DFT results

Q: What does HISS give for an H interstitial defect near the Si$_{3}$N$_{4}$–GaN(1-100) interface (within amorphous Si$_{3}$N$_{4}$, 0.8 Å off interface 2, attached to 1 N in charge state q = +1, to 1 Ga and 1 Si in charge state q = -1) (remark: one site in one model; shallow levels aren't counted)?
A: The stable charge with the Fermi level at the VBM of GaN is 1 e and the stable charge with the Fermi level at the CBM of GaN is -1 e.

Task: estimate the r2SCAN result for an N vacancy with added F near the interface of Al2SiO5 on GaN(0001) (1.5 Å into the GaN from interface 1, the Ga face, (0001), of GaN against Al2SiO5) (remark: one site in one model; shallow levels aren't counted; its depth differs with its charge).
Answer: stable charge with the Fermi level at the VBM of GaN 2 e and stable charge with the Fermi level at the CBM of GaN 0.00 e

Q: What does HSE06 give for C at the N site near the GaN(0001) interface with Al$_{2}$O$_{3}$ on top (depth 6.1 Å in the GaN, N-polar (000-1) face against Al$_{2}$O$_{3}$, interface 2) (remark: one site in one model; shallow levels aren't counted)?
A: The stable charge with the Fermi level at the VBM of GaN is 1 e and the stable charge with the Fermi level at the CBM of GaN is -1 e.